Calculated properties

| formula | symmetry | case | functional | result |
|---|---|---|---|---|
| AgAuCd2Bi2 | R3m | (0001) biaxial strain, ε = -1% | PBE | calculated electronic band gap 0.00 eV |
| KCdSb | P4/nmm | under uniaxial strain of +1.5% in the [110] direction | r²SCAN+SOC | calculated electronic band gap 0.00 eV |
| MnPd2 | Pnma | - | LDA | net spin moment 0.00 Bohr magnetons per atom |
| MgNiF4 | Cmmm | - | PET-OMat-S (machine-learned potential) | lowest Γ-point phonon frequency excluding acoustic modes (imaginary reported as negative) 47.72 cm^-1 |
| CdHg2 | P6/mmm | - | LDA | density of states within about 0.2 eV of the Fermi energy 0.319 states/eV per atom |
| Li2Ga | P63/mmc | at the lattice parameters of Ti2Ga | revPBE | density of states within about 0.2 eV of the Fermi energy 0.350 states/eV per atom |
| WSeTe | - | nanosheet, under an in-plane biaxial strain of +0.5% | LDA | total energy per atom referenced to zero strain 0.393 meV per atom; average in-plane stress (tensile positive) 0.648 N/m |
| InGaN2 | P3m1 | - | PBE+D4 | compression modulus 147 GPa |
| MgZnCl4 | - | sheet | r²SCAN+D3(BJ) | ionization potential 8.24 eV |
| SrAl2HfO6 | R32 | - | MACE-MPA-0 (machine-learned potential) | average volume per atom 10.5 Å3/atom |
| Sr2ZrRuO6 | C2/m | under uniaxial strain of -0.8% in the [001] direction | PBE | longest O–neighbour distance in the first coordination sphere 2.090 Å; ⟨ε_⊥⟩ 0.267 % |
| SnTiS4 | P-4m2 | - | PET-OMat-S (machine-learned potential) | elastic stiffness constant C11 27.98 GPa; elastic stiffness constant C12 154.9 GPa; elastic stiffness constant C13 38.99 GPa; elastic stiffness constant C33 38.32 GPa; elastic stiffness constant C44 -110.6 GPa |